Simulation summary

CdNa$_{2}$Se$_{2}$ (space group P3m1, No. 156); PET-OMAD-S (machine-learned potential); shear modulus (VRH average) 14.05 GPa; VRH-averaged elastic modulus E 36.16 GPa; c$_{11}$ 55.11 GPa; c$_{12}$ 26.90 GPa; c$_{13}$ 16.84 GPa; c$_{33}$ 34.49 GPa
CdSiSr$_{2}$ (space group Amm2, No. 38), same cell size and shape as Sr$_{2}$InSi; HSE06; theoretical VBM–CBM gap 0.0 eV